NdTe2Se in Cmcm | r2SCAN+rVV10 | NN Nd–Se separation: 2.99 Å | smallest tellurium–tellurium separation d_min: 3.02 Å
Ba2Au in No. 12 | r2SCAN+rVV10 | NN Ba–Au separation: 3.31 Å
Rb2PuI6 in P-1 | r2SCAN+rVV10 | NN Pu–I separation: 2.98 Å | NN Rb–I separation: 3.74 Å
Ti3AlC2 in P63/mmc | DFT-r2SCAN | NN Ti–C separation: 2.07 Å | NN Ti–Al separation: 2.90 Å